crystal  space group  system  theory  result
vacancy-ordered double perovskite Cs2SnBr6  Fm-3m  (111) surface, 12.5 Å film  DFT-PBEsol  VBM depth below vacuum 6.3 eV
ScRu4Sn3(100) surface  I4/mmm  4.5 Å film  DFT-PBEsol  electronic density of states near the Fermi level (within about 0.2 eV) 1.649 states/eV per atom